Computed values

At the r2SCAN+rVV10 level, the (0001) face of rhombohedral ScSbTe3 (R3m, no. 160) shows a γ_surf of 0.25 J m⁻².
According to DFT (r2SCAN), the (001) face of orthorhombic BaGaH5 (Pmn21, no. 31) has a γ_surf of 0.16 J m⁻².